{"formula": "a free-standing (100) film of 6 cation layers cut from antipolar orthorhombic (Pbca) Hf0.5Zr0.5O2", "case": "indexed on a 10.0 × 5.2 × 5.1 Å cell, Hf and Zr in alternate planes, with 1 × (O added as a peroxide) on each face per 27 Å² cell", "xc": "r2SCAN+rVV10", "remark": "not checked against measurements", "mean bond length of peroxide O bound to 2 cations (at the surface) [Å]": 2.22, "mean Bader charge of peroxide O bound to 2 cations (at the surface) [e]": -0.69}